First-principles data

Nb₃WO₈ (Pm-3m), uniaxial strain ∥ [111]: +2.4%
functional: DFT (r2SCAN)
DOS within ~0.4 eV of E_F: 1.085 states/eV per atom
ΔE vs. the undeformed cell: 2.303 meV per atom
σ_uniaxial (tensile > 0): 3.906 GPa

TiRu₃ (Pm-3m)
functional: DFT (r2SCAN)
remark: without LO-TO splitting
highest phonon wavenumber at q = 0 (without LO–TO splitting): 232 1/cm